Simulation summary

formula; space group; system; functional; remark; result; measured
AlZn2BaGe; I4mm; -; MACE-MPA-0 (machine-learned potential); -; "elastic stiffness constant C44 39.17 GPa; Poisson's ratio (Voigt–Reuss–Hill average) 0.247; longitudinal sound velocity v_l (polycrystalline) 4.055 km s⁻¹; transverse acoustic velocity v_T in polycrystalline form 2.351 km s⁻¹; θ_D^el 274.9 K"; -
Sn3InRh4La2; P-4m2; -; rev-vdW-DF2; -; density of electronic states g(E) within roughly 0.4 eV on either side of the Fermi level 0.730 states/eV per atom; -
Rh2NiInB; P4/mmm; neutral In vacancy, 30-atom cell, from the pure elements; LDA; doubtful: it includes the strain energy of another functional's geometry; formation energy 4.31 eV; -
BiAg2NaBr6; R3; neutral hydrogen interstitial, vs. pure elements, 30 atoms/cell; r2SCAN; -; formation energy 1.91 eV; -
chalcopyrite zinc germanium diphosphide; I-42d; substitutional selenium impurity at the germanium site, x_Se = 25%; DD-r2SCANH; -; "calculated largest gap near E_F 0.314 eV; calculated energy gap between occupied and unoccupied states 0.314 eV"; undoped ZnGeP2 (chalcopyrite, I-42d): band gap = 2.2 eV (298 K)
monoclinic digallium trisulfide; Cc; substitutional bismuth impurity at the sulfur site (site 2 of 3), 1/18 substitution; LDA; doubtful; "total magnetic moment per cell 0.332 μB; maximum local spin moment 0.158 μB"; -
GaIn3Al4N8; Cm; -; PBEsol; doubtful: it relaxed to a cell whose proportions differ from the given one's by over 8%; V/N 12.4 A^3/atom; -
ScAg2Sb; P4/mmm; -; HSEsol; -; density of electronic states g(E) within roughly 0.4 eV on either side of the Fermi level 0.215 states/eV per atom; -
Ni3PtGeSi3; R3; -; r2SCAN+rVV10; -; density of electronic states g(E) within roughly 0.4 eV on either side of the Fermi level 0.366 states/eV per atom; -
Cu2AgAu; Pmmm; neutral copper monovacancy, vs. pure elements, 32 atoms/cell; r2SCAN+SOC; doubtful: it includes the strain energy of another functional's geometry; formation energy 0.45 eV; -
Pd12TeSeS2; Imm2; -; r2SCAN; doubtful: it relaxed to a cell whose proportions differ from the given one's by over 8%; V/N 16.7 A^3/atom; -
In2ZnZr3; P4/mmm; substitutional silver impurity at the indium site, 1/18 substitution; PET-OMat-S (machine-learned potential); -; substitution energy 0.40 eV; -
Sn4In2NiSc2; Cmmm; (100) surface plane, d_slab = 8.5 Å; r2SCAN+rVV10; -; surface energy γ 1.14 J/m²; -
Cd4Pt; I4/m; -; PBEsol; -; V/N 18.4 A^3/atom; -
Cu4BaP2; R-3m; (10-11) surface plane, d_slab = 6.9 Å; PET-MAD-S 1.6 (machine-learned potential); doubtful: the cells may differ in a second way, such as a distortion that only some of them made, so their differences needn't come from the stated change; surface energy γ 0.84 J/m²; -
AlZnV4C2; P-6m2; -; BEEF-vdW; -; density of electronic states g(E) within roughly 0.2 eV on either side of the Fermi level 0.615 states/eV per atom; -
Ba2AuP; Fm-3m; (110) surface, 8.3 Å film; HSE06; -; IP 3.11 eV; -
L10 NiCo; -; -; LDA; doubtful: it includes the strain energy of another functional's geometry; ΔH_f 0.02 eV per atom; -
CdMgSSe; P3m1; substitutional arsenic impurity at the sulfur site (site 3 of 3), 1/9 substitution; HSE06; -; substitution energy 3.08 eV; -
MoWS4; Cm; 2D sheet, 1L nanosheet; HSE12s; -; CBM depth below vacuum 4.14 eV; -
Mg10LaPd2; P-1; neutral Pd vacancy, 26-atom cell; r2SCAN; -; density of electronic states g(E) within roughly 0.4 eV on either side of the Fermi level 0.526 states/eV per atom; -
Pb5SSe2Te2; Immm; (010) surface, 9.3 Å film; HSE06; -; "avg. NN distance r_NN 3.020 Å; distance between the top and bottom atomic planes of the slab 6.480 Å; closest atom–atom distance 2.840 Å"; -
Nb6TaC2N5; P-6m2; substitutional oxygen impurity at the nitrogen site (site 1 of 3), x_O = 20%; r2SCAN; -; density of electronic states g(E) within roughly 0.4 eV on either side of the Fermi level 0.244 states/eV per atom; -
Pd5NiCo6Fe3; Cm; -; MACE-MPA-0 (machine-learned potential); doubtful; ΔH_mix relative to FeCo2Ni2 (R3m) and FeCo2Pd2 (R3m) 10.03 meV/atom; -